r²SCAN+rVV10 with HSE06 band edges gives Ti in an interstitial position (Ti_{i}) in alpha-GeTe in R3m (remark: a lower state may be missing; spin-orbit coupling matters here, and is left out; less sure for a partly filled d or f shell; this method missed its lab check) a transition level above valence band (+2/+1) of 0.47 eV and a transition level below conduction band (+2/+1) of 0.25 eV. r²SCAN-D4//ωB97X-D3(BJ) predicts that the gas-phase electron-impact dissociative ionization e + CoCl(OH) → Co(OH)⁺ + Cl + 2e (remark: not checked against measurements) has a thermochemical threshold energy at 0 K of 12.60 eV. RPBE//rev-vdW-DF2 predicts that CH3F(ads) → CH3(ads) + F(ads) on the Mo(111) surface has an activation barrier from the adsorbed reactant of 0.90 eV and an energy of the transition state relative to the gas-phase reactant of 0.87 eV. ωB97M-V/SMD//B3LYP-D4 predicts that the aqueous cleavage of the B-O bond of [B(OH)3-OSiH3]⁻ (a cluster model of borosilicate glass) by HF2⁻ (3 further explicit waters, etchant at 1 mol/L, dissociative path) (remark: this method missed its lab check; continuum solvation is poor at so high a charge) has an electronic energy of the reactant complex relative to the separated reactants of -53.1 kJ/mol, an electronic energy of the first transition state relative to the separated reactants (B-O breaks and H transfer) of -20.5 kJ/mol, an electronic energy of the intermediate relative to the separated reactants (with the bond broken and nothing in its place) of -65.9 kJ/mol, an electronic energy of the second transition state relative to the separated reactants (B-F forms) of -33.4 kJ/mol and an electronic energy of the product complex relative to the separated reactants of -64.4 kJ/mol. r²SCAN+rVV10 predicts that the reaction [C5H9O2]* + MoCl5 → Cl* + [C5H9O2]MoCl4 at a full inhibitor layer of pivalic acid (bound by tBuCOOH + OH* → C5H9O2* + H2O; 2.8 per nm²) on amorphous SiO2 with 4.1 OH per nm² (1.45 nm² cell) (remark: not checked against measurements; one patch of a glass that a learned potential made; the slab has a lower form) has a reaction energy (from the separated reactants to the adsorbed products) of -0.83 eV and a reaction energy (from the separated reactants to the separated products) of -0.17 eV. rev-vdW-DF2 predicts that the surface reaction Al(CH3)ClI* → Al(CH3)I* + Cl* on the Al-terminated γ-TiAl(110) surface (remark: this method puts whole depositions too far uphill) has a reaction energy (each species adsorbed separately) of 0.16 eV. r²SCAN+rVV10 predicts that the V(001)/P4mm-BaTiO3(001)/V(001) junction in short circuit (16 cation planes thick, ending in TiO2 below and BaO above, bcc V strained to fit the film, abrupt single-domain model, polarized away from the top interface, at the interface that the polarization points toward) (remark: not checked against measurements; the electrode is strained by up to 5.9%) has an areal density of contacts from the film's O to the electrode's V of 12.7 per nm², a shortest length of contacts from the film's O to the electrode's V of 1.93 Å, a mean length of contacts from the film's O to the electrode's V of 1.93 Å, an areal density of contacts from the film's Ti to the electrode's V of 31.8 per nm², a shortest length of contacts from the film's Ti to the electrode's V of 2.76 Å and a mean length of contacts from the film's Ti to the electrode's V of 2.89 Å. CCSD(T)//ωB97X-D3(BJ) gives the gas-phase ligand-exchange reaction SnCl4 + SiH2Cl2 → SnHCl3 + SiHCl3 (remark: not checked against measurements) a reaction enthalpy at 298 K of -21.0 kJ/mol.